Computed values

Task: estimate the rev-vdW-DF2 result for an adlayer of atomic Zn on Ru(0001) (1.02 nm² cell).
Answer: work function (1.0 per nm²) 4.90 eV, mean Bader charge per adsorbate (1.0 per nm²) 0.21 e, work function (15.7 per nm²) 4.75 eV and mean Bader charge per adsorbate (15.7 per nm²) 0.09 e

Q: What does rev-vdW-DF2 give for adsorbed CH₃ on the (211) surface of iridium (surface cell area 1.09 nm²)?
A: The work function (0.9 per nm²) is 5.17 eV, the mean Bader charge per adsorbate (0.9 per nm²) is -0.14 e, the work function (3.7 per nm²) is 4.64 eV, the mean Bader charge per adsorbate (3.7 per nm²) is -0.15 e, the work function (5.5 per nm²) is 4.60 eV and the mean Bader charge per adsorbate (5.5 per nm²) is -0.15 e.

Q: What does RPBE//r2SCAN+rVV10 give for initially unpassivated molybdenum (100) surface with nitrogen adsorbed to an areal density of 15.2 atoms/nm² (0.79 nm² surface cell) (remark: a rebuilt layer, which a real surface needn't reach; r2SCAN+rVV10 missed its lab check on level shifts; r2SCAN+rVV10's magnetism here may be an artefact)?
A: The work function is 3.79 eV and the change in work function from the unmodified surface is -0.12 eV.

Task: estimate the rev-vdW-DF2 result for a layer of adsorbed O atoms on Mo/Si-terminated tetragonal MoSi₂(110) (surface cell area 1.25 nm²) (remark: lies above a mixture of thinner and denser layers in rev-vdW-DF2).
Answer: work function (8.0 per nm²) 5.34 eV and mean Bader charge per adsorbate (8.0 per nm²) -1.53 e

Q: What does r2SCAN+rVV10 give for a full inhibitor layer of benzaldehyde (bound by benzaldehyde → C7H5O* + ½ H2) on clean Cu(111) surface (grafting density 4.7 molecules/nm², 1.48 nm² simulation cell) (remark: the full layer is unfavourable at 200 °C and 100 Pa; this layer may not form)?
A: The work function is 3.07 eV.

Task: estimate the PBEsol on rescaled r2SCAN geometries result for a free-standing (110) slab, 0.9 nm thick, of cubic W in Im-3m, No. 229 (4-layer slab) (remark: this method missed its lab check on elements' work functions).
Answer: work function 4.92 eV

Q: What does PBEsol on rescaled r2SCAN geometries give for a free-standing 0.95 nm thick (111) film of Ag in Fm-3m (4 atomic layers) (remark: this method missed its lab check on elements' work functions; may not be converged in k-points)?
A: The work function is 4.64 eV.

Q: What does RPBE//r2SCAN+rVV10 give for TiN(100) + 22.4 H/nm² (adsorbed on the bare surface) (0.71 nm² surface cell) (remark: a rebuilt layer, which a real surface needn't reach)?
A: The work function is 2.42 eV and the change in work function from the unmodified surface is -0.22 eV.

Q: What does RPBE on rescaled r2SCAN geometries give for a free-standing (100) slab, 1.79 nm thick, of cubic Al in Fm-3m, No. 225 (9-layer slab) (remark: this method missed its lab check on elements' work functions)?
A: The work function is 4.17 eV.

Q: What does rev-vdW-DF2 give for a layer of adsorbed cyclopentadienyl (Cp) on the Si-terminated (111) surface of CoSi₂ (surface cell area 1.49 nm²)?
A: The work function (2.7 per nm²) is 3.91 eV, the mean Bader charge per adsorbate (2.7 per nm²) is -0.90 e, the work function (4.0 per nm²) is 4.06 eV, the mean Bader charge per adsorbate (4.0 per nm²) is -0.97 e, the work function (4.7 per nm²) is 4.06 eV and the mean Bader charge per adsorbate (4.7 per nm²) is -0.92 e.

Q: What does RPBE on rescaled r2SCAN geometries give for a free-standing (110) slab, 0.61 nm thick, of cubic NiAl in Pm-3m, No. 221 (3 atomic planes, ordered array of 8.6 Cl adatoms per nm² on the upper surface) (remark: this method missed its lab check on elements' work functions)?
A: The work function (mean of the top and bottom faces) is 4.59 eV.

Q: What does rev-vdW-DF2 give for an adlayer of atomic Cl on Al-terminated RuAl(100) (1.07 nm² cell) (remark: at best metastable in rev-vdW-DF2; a forced packing, past saturation; lies above a mixture of thinner and denser layers in rev-vdW-DF2)?
A: The work function (13.0 per nm²) is 6.12 eV and the mean Bader charge per adsorbate (13.0 per nm²) is -0.77 e.

Task: estimate the rev-vdW-DF2 result for the NH₃-covered Si-terminated C49-TiSi₂(021) surface (cell axes a < c < b) (surface cell area 1.36 nm²).
Answer: work function (0.7 per nm²) 4.44 eV, mean Bader charge per adsorbate (0.7 per nm²) 0.02 e, work function (3.7 per nm²) 2.71 eV, mean Bader charge per adsorbate (3.7 per nm²) -0.05 e, work function (5.9 per nm²) 2.35 eV and mean Bader charge per adsorbate (5.9 per nm²) -0.07 e

Task: estimate the rev-vdW-DF2 result for AlCl/CoAl(110), Al/Co-terminated surface (surface cell area 0.91 nm²) (remark: lies above a mixture of thinner and denser layers in rev-vdW-DF2).
Answer: work function (2.2 per nm²) 5.62 eV, mean Bader charge per adsorbate (2.2 per nm²) 0.73 e, work function (3.3 per nm²) 5.80 eV, mean Bader charge per adsorbate (3.3 per nm²) 0.74 e, work function (4.4 per nm²) 5.86 eV and mean Bader charge per adsorbate (4.4 per nm²) 0.83 e

Q: What does RPBE on rescaled r2SCAN geometries give for a free-standing (100) slab, 0.74 nm thick, of cubic RhAl in Pm-3m, No. 221 (5-layer slab, Al-terminated on both sides) (remark: this method missed its lab check on elements' work functions)?
A: The work function is 3.82 eV.